Simulation summary

Q: What does rVV10 give for HfAu2 (I4/mmm)?
A: The electronic DOS in a window of about ±0.2 eV centered on the Fermi energy is 0.509 states/eV per atom and the avg. Fermi velocity v_F is 2.935 10⁵ m/s.

Q: What does DFT (PBEsol) give for Ga3HgIr4 (P4/mmm)?
A: The electronic DOS in a window of about ±0.2 eV centered on the Fermi energy is 0.409 states/eV per atom.

Task: estimate the optB86b-vdW result for TiSnS2Se2 (Cm) (-2.4% uniaxial strain along [010]).
Answer: electronic DOS in a window of about ±0.2 eV centered on the Fermi energy 0.202 states/eV per atom

Task: estimate the BEEF-vdW result for Ni2Pt3Fe4 (C2/m).
Answer: electronic DOS in a window of about ±0.2 eV centered on the Fermi energy 0.725 states/eV per atom, degree of spin polarisation around E_F -54.48 % and highest spin moment of any atom 2.824 μB

Q: What does PBEsol+SOC give for CrZrMg2N4 (P2/m)?
A: The electronic DOS in a window of about ±0.2 eV centered on the Fermi energy is 0.324 states/eV per atom, the highest spin moment of any atom is 2.094 μB and the maximum magnitude of the site-projected orbital moment is 0.030 μB.

Q: What does mBEEF give for 4H-Ag (P63/mmc)?
A: The electronic DOS in a window of about ±0.2 eV centered on the Fermi energy is 0.267 states/eV per atom and the avg. Fermi velocity v_F is 14.31 10⁵ m/s.

Q: What does HISS give for Al3Mo2 (I4/mmm) (+1.2% (001) biaxial strain)?
A: The electronic DOS in a window of about ±0.2 eV centered on the Fermi energy is 0.257 states/eV per atom, the strain energy is 4.595 meV per atom and the mean in-plane stress σ_∥ (positive = tensile) is 3.913 GPa.

Q: What does WC give for Cu2Ti2GeSiSb2 (P-4m2) (cell parameters taken from Zr2Cu2GeSiSb2)?
A: The electronic DOS in a window of about ±0.2 eV centered on the Fermi energy is 0.368 states/eV per atom.

Task: estimate the DFT (PBEsol) result for Sc4S3 (Cmmm) (-3% (001) biaxial strain).
Answer: electronic DOS in a window of about ±0.2 eV centered on the Fermi energy 0.440 states/eV per atom, strain energy 20.52 meV per atom and mean in-plane stress σ_∥ (positive = tensile) -6.004 GPa

Q: What does OFR2 give for HfGaIr2 (Fm-3m) (on the lattice of HfMnIr2)?
A: The electronic DOS in a window of about ±0.2 eV centered on the Fermi energy is 1.009 states/eV per atom and the avg. Fermi velocity v_F is 2.667 10⁵ m/s.

Task: estimate the r2SCAN meta-GGA result for Cd2OSe (P4/nmm) (cell parameters taken from Ca2OSe).
Answer: electronic DOS in a window of about ±0.2 eV centered on the Fermi energy 0.189 states/eV per atom

Q: What does WC give for Cr4N (Pm-3m)?
A: The electronic DOS in a window of about ±0.2 eV centered on the Fermi energy is 1.256 states/eV per atom.

Task: estimate the mBEEF result for Ni2MoGe2Si4 (C222) (on the lattice of Ti2MoGe2Si4).
Answer: electronic DOS in a window of about ±0.2 eV centered on the Fermi energy 0.566 states/eV per atom

Q: What does r2SCAN meta-GGA give for Y4STe5 (C2/m) (on the lattice of Sc4STe5)?
A: The electronic DOS in a window of about ±0.2 eV centered on the Fermi energy is 0.190 states/eV per atom.

Task: estimate the HSE06 hybrid DFT result for BiScO2 (R-3m).
Answer: electronic DOS in a window of about ±0.2 eV centered on the Fermi energy 0.096 states/eV per atom

Q: What does DFT-LDA give for Ga2Al4FeSc2 (I4/mmm) (cell parameters taken from Sc2FeAl4Si2)?
A: The electronic DOS in a window of about ±0.2 eV centered on the Fermi energy is 0.477 states/eV per atom.

Q: What does DFT (PBEsol) give for Co5PtNi2 (I4/mmm)?
A: The electronic DOS in a window of about ±0.2 eV centered on the Fermi energy is 1.108 states/eV per atom, the degree of spin polarisation around E_F is -71.47 % and the highest spin moment of any atom is 1.723 μB.

Q: What does r2SCAN meta-GGA give for OsMoTa2 (Fm-3m) (+3% (111) biaxial strain)?
A: The electronic DOS in a window of about ±0.2 eV centered on the Fermi energy is 0.222 states/eV per atom, the avg. Fermi velocity v_F is 4.851 10⁵ m/s, the strain energy is 39.89 meV per atom and the mean in-plane stress σ_∥ (positive = tensile) is 12.80 GPa.

Task: estimate the N12 result for Sn5AuSc (P4/mmm) (cell parameters taken from ScAuIn5) (remark: doubtful).
Answer: electronic DOS in a window of about ±0.2 eV centered on the Fermi energy 0.700 states/eV per atom

Task: estimate the DFT (PBEsol) result for MoWCd2N4 (P-6m2).
Answer: electronic DOS in a window of about ±0.2 eV centered on the Fermi energy 0.123 states/eV per atom

Q: What does DFT (PBEsol) give for Bi4Mg4CaBa (Cmmm)?
A: The electronic DOS in a window of about ±0.2 eV centered on the Fermi energy is 0.066 states/eV per atom.

Q: What does r2SCAN meta-GGA give for Pd2Ni2Ba2Sb3 (I-4m2)?
A: The electronic DOS in a window of about ±0.2 eV centered on the Fermi energy is 0.535 states/eV per atom, the G_H is 29.38 GPa, the Hill Young's modulus E_H is 77.47 GPa, the elastic tensor component C11 is 111.2 GPa, the elastic tensor component C12 is 44.31 GPa and the elastic tensor component C13 is 52.77 GPa.

Q: What does DFT (PBEsol) give for ordered TiIn0.5Al0.5 (P4/mmm) (+0.8% (100) biaxial strain)?
A: The electronic DOS in a window of about ±0.2 eV centered on the Fermi energy is 0.843 states/eV per atom, the avg. Fermi velocity v_F is 3.084 10⁵ m/s, the strain energy is 1.595 meV per atom and the mean in-plane stress σ_∥ (positive = tensile) is 1.772 GPa.

Task: estimate the DFT-LDA result for vanadium(IV) carbide (Cmcm).
Answer: electronic DOS in a window of about ±0.2 eV centered on the Fermi energy 0.518 states/eV per atom and avg. Fermi velocity v_F 4.598 10⁵ m/s